Relaxed structures from a DFT study of these cases:
- interstitial B in TiSi2 (Cmcm)
- the rearranged defect that replaces one Ti with B in TiSi2 (Cmcm)
- B on Si's site in TiSi2 (Cmcm)

They can include metastable forms and reference structures, such as a clean host or a free molecule. Learned potentials proposed many of the starting structures, and made any amorphous part.

A periodic cell (BSi144Ti71), relaxed in r2SCAN:
216
Lattice="-10.5825 0 -10.6963 10.5825 0 -10.6963 10.5825 -13.5139 0" pbc="T T T"
Ti 7.051 -12.113 -18.719
Ti 10.582 -12.12 -18.719
Si 5.29 -10.128 -18.719
Si 8.816 -10.127 -18.719
Si 7.053 -7.554 -18.719
Si 3.488 -7.456 -18.719
Ti 5.275 -5.372 -18.719
Si 3.556 -3.438 -18.719
Si 1.75 -0.803 -18.719
Si -1.785 -0.744 -18.719
Si 1.718 -3.632 -17.066
Si 3.407 -5.872 -16.98
Ti 3.508 -1.437 -16.954
Si 8.812 -12.709 -16.927
Si 12.346 -12.742 -16.935
Si 3.539 -10.14 -16.94
Si 7.053 -10.134 -16.931
Si 10.583 -10.141 -16.935
Ti 5.296 -8.154 -16.944
Ti 8.822 -8.152 -16.935
Si 7.045 -5.979 -16.934
Si -1.814 -3.362 -16.886
Si 5.297 -3.396 -16.929
Ti -0.016 -1.377 -16.913
Ti 3.526 -12.12 -15.15
Ti 10.582 -12.122 -15.152
Ti 14.11 -12.127 -15.159
Si 1.766 -10.129 -15.153
Si 5.293 -10.125 -15.15
Si 12.348 -10.133 -15.152
Si 10.587 -7.551 -15.154
Si 0.008 -7.499 -15.167
Si 3.548 -7.49 -15.17
Ti -1.73 -5.371 -15.187
Ti 8.819 -5.366 -15.155
Si 0.028 -3.383 -15.173
Si 3.51 -3.383 -15.155
Si -5.295 -0.783 -15.151
Si 1.77 -0.817 -15.153
Si 5.28 -0.803 -15.16
Ti 7.053 -12.117 -15.147
Si 8.82 -10.129 -15.149
Si 7.057 -7.547 -15.146
Ti 1.785 -5.377 -15.084
Ti 5.292 -5.375 -15.147
Si -3.544 -3.376 -15.133
Si 7.057 -3.38 -15.148
Si -1.774 -0.783 -15.147
Si 5.29 -12.729 -13.362
Si 8.817 -12.721 -13.366
Si 12.347 -12.735 -13.377
Si 15.872 -12.729 -13.379
Si 3.531 -10.14 -13.369
Si 7.056 -10.138 -13.365
Si 10.586 -10.138 -13.367
Si 14.113 -10.14 -13.371
Ti 5.297 -8.151 -13.364
Ti 1.77 -8.148 -13.374
Ti 8.825 -8.149 -13.366
Ti 12.352 -8.148 -13.367
Si -0.006 -5.97 -13.362
Si 7.066 -5.962 -13.361
Si 10.576 -5.97 -13.379
Si -1.754 -3.39 -13.382
Si 1.763 -3.374 -13.369
Si 5.276 -3.387 -13.386
Si 8.829 -3.39 -13.359
Ti -3.531 -1.397 -13.366
Ti -0.002 -1.394 -13.37
Ti 3.528 -1.391 -13.362
Ti 7.051 -1.397 -13.375
Si 3.548 -5.974 -13.348
Ti 12.368 -5.377 -11.657
Ti 0 -12.122 -11.589
Ti 3.528 -12.127 -11.581
Ti 7.053 -12.12 -11.582
Ti 10.583 -12.127 -11.592
Ti 14.109 -12.12 -11.591
Ti 17.635 -12.117 -11.594
Si -1.762 -10.129 -11.592
Si 1.765 -10.133 -11.589
Si 5.293 -10.133 -11.583
Si 8.826 -10.123 -11.585
Si 12.349 -10.129 -11.588
Si 15.876 -10.125 -11.59
Si 0.004 -7.551 -11.587
Si 3.532 -7.554 -11.581
Si -3.526 -7.547 -11.594
Si 7.063 -7.542 -11.58
Si 10.591 -7.499 -11.573
Si 14.131 -7.49 -11.571
Ti -5.291 -5.375 -11.593
Ti -1.763 -5.366 -11.586
Ti 1.765 -5.36 -11.59
Ti 5.301 -5.361 -11.577
Ti 8.852 -5.371 -11.554
Si -3.525 -3.38 -11.593
Si -0.002 -3.372 -11.588
Si 3.528 -3.372 -11.585
Si 7.039 -3.376 -11.607
Si 10.611 -3.383 -11.568
Si -8.813 -0.817 -11.588
Si -5.302 -0.803 -11.581
Si -1.766 -0.789 -11.587
Si 1.76 -0.786 -11.586
Si 5.287 -0.783 -11.59
Si 8.808 -0.783 -11.593
Si 8.768 -3.362 -9.855
Si 1.763 -12.742 -9.806
Si 5.287 -12.745 -9.799
Si 8.819 -12.727 -9.803
Si 12.345 -12.722 -9.806
Si 15.87 -12.717 -9.808
Si 19.395 -12.709 -9.814
Si 0.001 -10.141 -9.806
Si 3.529 -10.144 -9.803
Si 7.058 -10.136 -9.803
Si 10.585 -10.142 -9.803
Si 14.121 -10.14 -9.801
Si 17.635 -10.134 -9.81
Ti -1.761 -8.152 -9.805
Ti 1.765 -8.152 -9.803
Ti 5.297 -8.151 -9.801
Ti 12.362 -8.163 -9.837
Ti 15.879 -8.154 -9.797
Ti 8.829 -8.149 -9.798
Si -3.538 -5.979 -9.807
Si 0 -5.972 -9.806
Si 3.531 -5.968 -9.803
Si 7.079 -5.962 -9.799
Si 13.99 -5.872 -9.761
Si -5.286 -3.396 -9.812
Si -1.766 -3.385 -9.806
Si 1.761 -3.382 -9.804
Si 5.284 -3.376 -9.805
Ti -7.075 -1.437 -9.787
Ti -3.528 -1.399 -9.806
Ti -0.003 -1.394 -9.803
Ti 3.523 -1.39 -9.805
Ti 7.039 -1.379 -9.813
Ti 10.567 -1.377 -9.828
Si 10.828 -5.945 -9.678
Si 12.3 -3.632 -9.675
Ti 3.523 -12.126 -8.022
Ti 7.049 -12.128 -8.022
Ti 10.582 -12.119 -8.022
Ti 14.11 -12.128 -8.022
Si 1.765 -10.137 -8.022
Si 5.296 -10.133 -8.022
Si 8.822 -10.134 -8.022
Si 12.355 -10.135 -8.022
Si 10.632 -7.698 -8.022
Si 0.001 -7.546 -8.022
Si 3.532 -7.542 -8.022
Si 7.066 -7.534 -8.022
Ti -1.771 -5.365 -8.022
Ti 1.765 -5.363 -8.022
Ti 5.303 -5.352 -8.022
Ti 8.833 -5.307 -8.022
B 11.308 -4.785 -8.022
Si -3.533 -3.379 -8.022
Si -0.005 -3.376 -8.022
Si 3.522 -3.369 -8.022
Si 7.039 -3.35 -8.022
Si 10.317 -3.121 -8.022
Si -5.304 -0.819 -8.022
Si -1.767 -0.791 -8.022
Si 1.76 -0.785 -8.022
Si 5.284 -0.777 -8.022
Si 10.828 -5.945 -6.367
Si 5.287 -12.745 -6.245
Si 8.819 -12.727 -6.241
Si 12.345 -12.722 -6.238
Si 15.87 -12.717 -6.236
Si 3.529 -10.144 -6.241
Si 7.058 -10.136 -6.242
Si 10.585 -10.142 -6.241
Ti 1.765 -8.152 -6.242
Ti 5.297 -8.151 -6.243
Ti 12.362 -8.163 -6.207
Ti 8.829 -8.149 -6.246
Si 0 -5.972 -6.239
Si 3.531 -5.968 -6.241
Si 7.079 -5.962 -6.245
Si -1.766 -3.385 -6.239
Si 1.761 -3.382 -6.24
Si 5.284 -3.376 -6.239
Ti -3.528 -1.399 -6.238
Ti -0.003 -1.394 -6.241
Ti 3.523 -1.39 -6.24
Ti 7.039 -1.379 -6.232
Ti 7.053 -12.12 -4.463
Ti 10.583 -12.127 -4.453
Si 5.293 -10.133 -4.461
Si 8.826 -10.123 -4.46
Si 3.532 -7.554 -4.463
Si 7.063 -7.542 -4.464
Ti 1.765 -5.36 -4.454
Ti 5.301 -5.361 -4.468
Si -0.002 -3.372 -4.457
Si 3.528 -3.372 -4.459
Si -1.766 -0.789 -4.458
Si 1.76 -0.786 -4.458
Si 8.817 -12.721 -2.678
Si 12.347 -12.735 -2.667
Si 7.056 -10.138 -2.679
Si 10.586 -10.138 -2.677
Ti 5.297 -8.151 -2.68
Ti 8.825 -8.149 -2.678
Si 3.548 -5.974 -2.697
Si 7.066 -5.962 -2.683
Si 1.763 -3.374 -2.675
Si 5.276 -3.387 -2.659
Ti -0.002 -1.394 -2.674
Ti 3.528 -1.391 -2.682
Si 3.51 -3.383 -0.89

A periodic cell (BSi144Ti71), relaxed in r2SCAN:
216
Lattice="-10.5825 0 -10.6963 10.5825 0 -10.6963 10.5825 -13.5139 0" pbc="T T T"
Si 1.777 -3.302 -20.548
Si 2.342 -5.393 -19.455
Si 3.531 -7.542 -18.774
Ti 5.244 -5.373 -18.786
Ti 7.059 -12.127 -18.717
Ti 10.583 -12.117 -18.718
Si 8.819 -10.132 -18.716
Si 7.054 -7.548 -18.725
Si 3.554 -3.338 -18.737
Si -1.76 -0.806 -18.716
Si 1.758 -0.765 -18.717
Si 3.354 -5.888 -17.062
Ti 5.289 -8.149 -16.953
Si 7.025 -5.963 -16.951
Si 1.754 -3.457 -16.962
Si 8.821 -12.733 -16.936
Si 12.345 -12.721 -16.928
Si 7.054 -10.135 -16.937
Si 10.583 -10.137 -16.932
Ti 8.819 -8.148 -16.936
Si 5.293 -3.399 -16.943
Ti 0.002 -1.396 -16.935
Ti 3.514 -1.409 -16.942
Ti 3.529 -12.121 -15.156
Ti 7.057 -12.116 -15.156
Ti 10.582 -12.116 -15.151
Ti 14.109 -12.119 -15.151
Si 5.29 -10.122 -15.16
Si 8.82 -10.126 -15.151
Si -0.011 -7.493 -15.187
Si 3.532 -7.482 -15.2
Si 7.051 -7.538 -15.159
Ti -1.759 -5.371 -15.158
Ti 5.278 -5.371 -15.168
Ti 8.819 -5.365 -15.156
Si -3.522 -3.377 -15.156
Si 0.004 -3.368 -15.152
Si 3.524 -3.371 -15.151
Si 7.05 -3.382 -15.157
Si -5.29 -0.786 -15.153
Si -1.761 -0.791 -15.153
Si 1.762 -0.801 -15.153
Si 5.286 -0.796 -15.155
Si 12.346 -10.126 -15.146
Si 10.587 -7.539 -15.142
Ti 1.764 -5.356 -15.144
Si 5.292 -12.719 -13.373
Si 8.818 -12.725 -13.372
Si 12.346 -12.728 -13.371
Si 15.873 -12.73 -13.371
Si 3.527 -10.132 -13.381
Si 7.055 -10.134 -13.373
Si 10.584 -10.134 -13.363
Si 14.108 -10.14 -13.365
Ti 1.764 -8.141 -13.392
Ti 5.289 -8.146 -13.378
Ti 8.824 -8.144 -13.366
Si -0.006 -5.973 -13.37
Si 3.533 -5.972 -13.374
Si 7.053 -5.958 -13.374
Si 10.597 -5.959 -13.353
Si -1.761 -3.387 -13.374
Si 1.765 -3.375 -13.37
Si 5.289 -3.389 -13.376
Si 8.818 -3.389 -13.372
Ti -3.526 -1.395 -13.371
Ti -0.002 -1.391 -13.366
Ti 3.528 -1.392 -13.366
Ti 7.055 -1.399 -13.373
Ti 12.349 -8.144 -13.35
Ti 0 -12.119 -11.59
Ti 3.528 -12.114 -11.591
Ti 7.055 -12.117 -11.59
Ti 10.581 -12.124 -11.589
Ti 14.111 -12.125 -11.588
Ti 17.641 -12.125 -11.59
Si 1.765 -10.124 -11.596
Si 5.29 -10.126 -11.594
Si 8.818 -10.126 -11.587
Si 12.345 -10.129 -11.576
Si 15.879 -10.14 -11.587
Si -3.526 -7.547 -11.591
Si 0.002 -7.549 -11.593
Si 3.526 -7.547 -11.595
Si 7.057 -7.545 -11.592
Si 10.589 -7.497 -11.552
Si 14.122 -7.504 -11.566
Ti -5.31 -5.385 -11.551
Ti -1.763 -5.363 -11.587
Ti 1.765 -5.361 -11.594
Ti 5.292 -5.364 -11.586
Ti 8.828 -5.367 -11.582
Si -7.032 -3.369 -11.593
Si -3.527 -3.378 -11.59
Si 0 -3.373 -11.587
Si 3.529 -3.374 -11.587
Si 7.058 -3.377 -11.585
Si 10.58 -3.382 -11.592
Si -8.82 -0.777 -11.591
Si -5.288 -0.784 -11.593
Si -1.766 -0.786 -11.587
Si 1.763 -0.787 -11.586
Si 5.293 -0.792 -11.588
Si 8.82 -0.794 -11.589
Ti 12.407 -5.365 -11.534
B 14.263 -6.381 -9.881
Si 1.763 -12.71 -9.808
Si 5.291 -12.723 -9.806
Si 8.817 -12.725 -9.805
Si 12.345 -12.725 -9.805
Si 15.875 -12.73 -9.806
Si 19.402 -12.731 -9.803
Si 17.647 -10.153 -9.807
Si 0.002 -10.14 -9.807
Si 3.527 -10.137 -9.807
Si 7.054 -10.138 -9.807
Si 10.577 -10.146 -9.799
Si 14.113 -10.15 -9.804
Ti -1.761 -8.155 -9.807
Ti 5.291 -8.151 -9.806
Ti 8.818 -8.156 -9.795
Ti 12.35 -8.171 -9.811
Ti 15.887 -8.161 -9.81
Ti 1.764 -8.15 -9.807
Si -3.522 -5.972 -9.81
Si 0.002 -5.971 -9.807
Si 3.528 -5.971 -9.807
Si 7.063 -5.974 -9.805
Si -5.288 -3.38 -9.818
Si -1.764 -3.382 -9.805
Si 1.764 -3.384 -9.805
Si 5.292 -3.383 -9.805
Si 8.813 -3.384 -9.801
Ti -7.052 -1.365 -9.811
Ti -3.528 -1.395 -9.808
Ti -0.001 -1.395 -9.804
Ti 3.527 -1.396 -9.805
Ti 7.052 -1.392 -9.807
Ti 10.584 -1.398 -9.801
Si 10.657 -5.917 -9.709
Ti 3.526 -12.115 -8.021
Ti 7.051 -12.124 -8.022
Ti 10.579 -12.13 -8.022
Ti 14.113 -12.128 -8.025
Si 1.764 -10.129 -8.021
Si 5.292 -10.13 -8.021
Si 8.814 -10.138 -8.019
Si 12.343 -10.141 -8.025
Si 15.877 -10.137 -8.026
Si 7.054 -7.551 -8.02
Si -0.001 -7.544 -8.021
Si 3.528 -7.545 -8.021
Si 10.589 -7.547 -7.993
Ti -1.773 -5.362 -8.023
Ti 1.763 -5.364 -8.022
Ti 5.298 -5.362 -8.022
Ti 8.821 -5.361 -8.014
Si -3.536 -3.376 -8.027
Si -0.001 -3.375 -8.022
Si 3.529 -3.375 -8.021
Si 7.057 -3.37 -8.021
Si 10.597 -3.422 -8.016
Si -5.295 -0.793 -8.022
Si -1.767 -0.789 -8.023
Si 1.763 -0.789 -8.022
Si 5.292 -0.79 -8.022
Si 10.689 -5.898 -6.31
Si 5.287 -12.731 -6.239
Si 8.816 -12.727 -6.239
Si 12.346 -12.723 -6.241
Si 15.874 -12.726 -6.24
Si 3.526 -10.14 -6.236
Si 7.05 -10.143 -6.234
Si 10.575 -10.142 -6.244
Si 14.114 -10.14 -6.249
Ti 5.285 -8.152 -6.235
Ti 8.795 -8.167 -6.238
Ti 12.347 -8.171 -6.236
Ti 1.763 -8.149 -6.235
Si 0 -5.97 -6.237
Si 3.528 -5.972 -6.237
Si 7.059 -5.977 -6.234
Si -1.766 -3.384 -6.241
Si 1.764 -3.384 -6.238
Si 5.292 -3.383 -6.239
Si 8.819 -3.382 -6.243
Ti -3.529 -1.399 -6.24
Ti 0 -1.396 -6.239
Ti 3.528 -1.394 -6.239
Ti 7.053 -1.392 -6.236
Ti 7.051 -12.125 -4.455
Ti 10.581 -12.124 -4.458
Si 5.288 -10.133 -4.453
Si 8.816 -10.132 -4.456
Si 12.347 -10.124 -4.471
Ti 5.292 -5.363 -4.457
Si 0.001 -3.376 -4.455
Si 3.529 -3.374 -4.456
Si -1.765 -0.791 -4.458
Si 1.765 -0.784 -4.457
Si 3.525 -7.546 -4.446
Si 7.05 -7.545 -4.448
Ti 1.768 -5.361 -4.446
Si 8.82 -12.729 -2.675
Si 12.347 -12.717 -2.678
Si 7.055 -10.143 -2.674
Si 10.585 -10.136 -2.683
Ti 5.287 -8.153 -2.663
Ti 8.82 -8.151 -2.678
Si 3.539 -5.962 -2.669
Si 7.049 -5.96 -2.667
Si 1.768 -3.382 -2.667
Si 5.299 -3.388 -2.674
Ti 0.001 -1.396 -2.677
Ti 3.53 -1.394 -2.676
Si 8.823 -10.133 -0.897

A periodic cell (BSi143Ti72), relaxed in r2SCAN:
216
Lattice="-10.5825 0 -10.6963 10.5825 0 -10.6963 10.5825 -13.5139 0" pbc="T T T"
Si 1.764 -3.379 -20.485
Ti 7.053 -12.12 -18.719
Ti 10.58 -12.122 -18.719
Si 8.816 -10.128 -18.719
Si 3.528 -7.545 -18.719
Si 7.054 -7.544 -18.719
Ti 1.764 -5.385 -18.719
Ti 5.289 -5.359 -18.719
Si 0.015 -3.369 -18.719
Si 3.512 -3.369 -18.719
Si -1.761 -0.79 -18.719
B 1.764 -0.476 -18.719
Si 12.346 -12.828 -17.009
Si 1.764 -3.379 -16.953
Ti 0.041 -1.378 -16.995
Ti 3.486 -1.378 -16.995
Si 8.823 -12.724 -16.941
Si 7.053 -10.141 -16.935
Si 10.583 -10.143 -16.942
Ti 5.291 -8.153 -16.935
Ti 8.817 -8.15 -16.935
Si 3.527 -5.967 -16.936
Si 7.053 -5.967 -16.936
Si -1.754 -3.374 -16.942
Si 5.282 -3.374 -16.942
Ti 7.055 -12.123 -15.152
Ti 10.593 -12.127 -15.174
Ti 14.1 -12.127 -15.174
Si 5.29 -10.134 -15.15
Si 8.821 -10.136 -15.156
Si 12.346 -10.137 -15.162
Si 0 -7.544 -15.152
Si 3.527 -7.544 -15.152
Si 7.054 -7.543 -15.153
Si 10.583 -7.545 -15.154
Ti -1.762 -5.358 -15.154
Ti 1.764 -5.357 -15.156
Ti 5.29 -5.358 -15.154
Ti 8.818 -5.361 -15.152
Si -3.526 -3.37 -15.155
Si 0.003 -3.364 -15.166
Si 3.524 -3.364 -15.166
Si 7.053 -3.37 -15.155
Si -5.292 -0.787 -15.15
Si -1.747 -0.797 -15.169
Si 1.764 -0.801 -15.169
Si 5.275 -0.797 -15.169
Ti 3.526 -12.122 -15.147
Si 1.764 -10.133 -15.149
Si 5.285 -12.731 -13.36
Si 8.825 -12.731 -13.381
Si 12.346 -12.729 -13.387
Si 15.868 -12.731 -13.381
Si 3.525 -10.145 -13.363
Si 7.055 -10.143 -13.37
Si 10.585 -10.145 -13.378
Si 14.108 -10.145 -13.378
Ti 1.764 -8.154 -13.368
Ti 5.29 -8.153 -13.369
Ti 8.82 -8.153 -13.372
Ti 12.346 -8.154 -13.373
Si 0 -5.968 -13.371
Si 3.527 -5.968 -13.371
Si 7.055 -5.967 -13.37
Si 10.583 -5.968 -13.37
Si -1.762 -3.38 -13.373
Si 1.764 -3.382 -13.374
Si 5.29 -3.38 -13.373
Si 8.82 -3.38 -13.368
Ti -3.528 -1.391 -13.37
Ti 0.003 -1.395 -13.376
Ti 3.525 -1.395 -13.376
Ti 7.055 -1.391 -13.37
Ti 0.011 -12.127 -11.567
Ti 3.517 -12.127 -11.567
Ti 7.055 -12.123 -11.589
Ti 10.584 -12.122 -11.594
Ti 14.108 -12.122 -11.594
Ti 17.637 -12.123 -11.589
Si -1.762 -10.136 -11.585
Si 1.764 -10.137 -11.579
Si 5.289 -10.136 -11.585
Si 8.82 -10.134 -11.59
Si 12.346 -10.133 -11.591
Si 15.872 -10.134 -11.59
Si -3.529 -7.543 -11.588
Si 0 -7.545 -11.587
Si 3.527 -7.545 -11.587
Si 7.056 -7.543 -11.588
Si 10.583 -7.544 -11.588
Si 14.11 -7.544 -11.588
Ti -5.293 -5.358 -11.586
Ti -1.764 -5.361 -11.588
Ti 1.764 -5.362 -11.588
Ti 5.292 -5.361 -11.588
Ti 8.82 -5.358 -11.586
Ti 12.346 -5.357 -11.585
Si -7.058 -3.364 -11.574
Si -3.529 -3.37 -11.586
Si 0 -3.372 -11.591
Si 3.527 -3.372 -11.591
Si 7.057 -3.37 -11.586
Si 10.586 -3.364 -11.574
Si -8.819 -0.801 -11.572
Si -5.308 -0.797 -11.571
Si -1.763 -0.787 -11.591
Si 1.764 -0.785 -11.593
Si 5.291 -0.787 -11.591
Si 8.836 -0.797 -11.571
Si 5.287 -12.724 -9.8
Si 8.82 -12.725 -9.807
Si 12.346 -12.725 -9.807
Si 15.873 -12.725 -9.807
Si 19.405 -12.724 -9.8
Si 0 -10.143 -9.798
Si 3.527 -10.143 -9.798
Si 7.057 -10.141 -9.806
Si 10.583 -10.142 -9.807
Si 14.109 -10.142 -9.807
Si 17.636 -10.141 -9.806
Ti -1.765 -8.15 -9.806
Ti 5.293 -8.15 -9.806
Ti 8.819 -8.153 -9.806
Ti 12.346 -8.154 -9.807
Ti 15.873 -8.153 -9.806
Ti 1.764 -8.15 -9.803
Si -3.53 -5.967 -9.805
Si -0.001 -5.969 -9.805
Si 3.528 -5.969 -9.805
Si 7.057 -5.967 -9.805
Si 10.583 -5.967 -9.805
Si 14.11 -5.967 -9.805
Si -5.301 -3.374 -9.799
Si -1.765 -3.381 -9.805
Si 1.764 -3.382 -9.806
Si 5.292 -3.381 -9.805
Si 8.828 -3.374 -9.799
Ti -3.529 -1.393 -9.804
Ti 0 -1.393 -9.807
Ti 3.527 -1.393 -9.807
Ti 7.057 -1.393 -9.804
Si 1.764 -12.828 -9.731
Ti -7.096 -1.378 -9.746
Ti 10.624 -1.378 -9.746
Ti 3.53 -12.122 -8.022
Ti 7.057 -12.12 -8.022
Ti 10.583 -12.12 -8.022
Ti 14.109 -12.12 -8.022
Si 1.764 -10.137 -8.022
Si 5.294 -10.128 -8.022
Si 8.82 -10.132 -8.022
Si 12.346 -10.132 -8.022
Si 15.873 -10.132 -8.022
Si -0.001 -7.547 -8.022
Si 3.529 -7.547 -8.022
Si 7.056 -7.544 -8.022
Si 10.582 -7.545 -8.022
Ti -1.765 -5.361 -8.022
Ti 1.764 -5.361 -8.022
Ti 5.292 -5.361 -8.022
Ti 8.821 -5.359 -8.022
Si -3.529 -3.372 -8.022
Si 0 -3.372 -8.022
Si 3.528 -3.372 -8.022
Si 7.057 -3.372 -8.022
Si -5.294 -0.79 -8.022
Si -1.762 -0.787 -8.022
Si 1.764 -0.787 -8.022
Si 5.29 -0.787 -8.022
Si 5.287 -12.724 -6.244
Si 8.82 -12.725 -6.237
Si 12.346 -12.725 -6.237
Si 15.873 -12.725 -6.237
Si 3.527 -10.143 -6.246
Si 7.057 -10.141 -6.238
Si 10.583 -10.142 -6.237
Si 14.109 -10.142 -6.237
Ti 5.293 -8.15 -6.238
Ti 8.819 -8.153 -6.238
Ti 12.346 -8.154 -6.238
Ti 1.764 -8.15 -6.241
Si -0.001 -5.969 -6.24
Si 3.528 -5.969 -6.24
Si 7.057 -5.967 -6.239
Si 10.583 -5.967 -6.239
Si -1.765 -3.381 -6.239
Si 1.764 -3.382 -6.238
Si 5.292 -3.381 -6.239
Ti -3.529 -1.393 -6.24
Ti 0 -1.393 -6.237
Ti 3.527 -1.393 -6.237
Ti 7.057 -1.393 -6.24
Ti 7.055 -12.123 -4.456
Ti 10.584 -12.122 -4.451
Si 5.289 -10.136 -4.46
Si 8.82 -10.134 -4.454
Si 3.527 -7.545 -4.457
Si 7.056 -7.543 -4.456
Ti 1.764 -5.362 -4.456
Ti 5.292 -5.361 -4.456
Si 0 -3.372 -4.454
Si 3.527 -3.372 -4.454
Si -1.763 -0.787 -4.454
Si 1.764 -0.785 -4.452
Si 8.825 -12.731 -2.663
Si 12.346 -12.729 -2.658
Si 7.055 -10.143 -2.674
Si 10.585 -10.145 -2.667
Ti 5.29 -8.153 -2.675
Ti 8.82 -8.153 -2.673
Si 3.527 -5.968 -2.673
Si 7.055 -5.967 -2.674
Si 1.764 -3.382 -2.67
Si 5.29 -3.38 -2.671
Ti 0.003 -1.395 -2.668
Ti 3.525 -1.395 -2.668
